{"formula": "Mg3ZnSi2O8", "sg": "R-3m", "xc": "rigid-ion Morse (force field)", "softest optical mode frequency at q = 0 (negative if unstable) [cm⁻¹]": 169.5}
{"formula": "CuSiNS", "sg": "P63mc", "xc": "BEEF-vdW", "softest optical mode frequency at q = 0 (negative if unstable) [cm⁻¹]": -154.8}